When a (001) slab of C3Hf2Ta [I4/mmm] (6.8 Å thin film) is calculated with DFT (PBEsol), the density of electronic states g(E) within roughly 0.2 eV on either side of the Fermi level is 0.257 states/eV per atom.